Computed values

crystal & case & functional & remark & ΔE$_{ads}$ relative to the clean surface (positive = weaker adsorption) [eV] \\
\hline
N$_{2}$ on the Ru(0001) surface at a 2,3-dimethyl-1,3-butadiene precoverage of 1.3 molecules nm⁻² & 1.59 nm² cell, dmbd: 2,3-dimethylbutadiene & optB88-vdW//rev-vdW-DF2 & the same calculation in rev-vdW-DF2 missed its lab check on clean surfaces; the clean surface's cell may differ in width & -0.02 \\
RhH(CO)$_{4}$ adsorbed on H-precovered Rh(111) with 9.9 H atoms per nm² & surface cell area 1.01 nm² & rev-vdW-DF2 & this method missed its lab check on clean surfaces; an adsorbed state may be short-lived; it may split as it lands; a bond is so stretched that an adsorbate may be little more than its pieces & 0.32 \\
OH adsorbed on Ir(111) precovered with 3.1 acac per nm² & 1.61 nm² cell, acac: acetylacetonate & r2SCAN+rVV10//rev-vdW-DF2 & the same calculation in rev-vdW-DF2 missed its lab check on clean surfaces; the layer rearranges into a lower form than its reference; an adsorbed state may be short-lived; the layer has a lower arrangement that the search missed; the search may have missed a lower arrangement of the layer; the clean surface's cell may differ in width & 0.00 \\
HCOOH adsorbed on O-precovered Mo(110) with 6.2 O atoms per nm² & surface cell area 1.12 nm² & optB88-vdW//rev-vdW-DF2 & the same calculation in rev-vdW-DF2 missed its lab check on clean surfaces & 0.46 \\
SiH3SiHSiH3 adsorbed on Si-terminated Mo3Si(110) precovered with 8.9 Cl per nm² & 1.35 nm² cell & r2SCAN+rVV10//rev-vdW-DF2 & the same calculation in rev-vdW-DF2 missed its lab check on clean surfaces; the layer rearranges into a higher form than its reference, and a lower one may exist; an adsorbate has partly split & 2.62 \\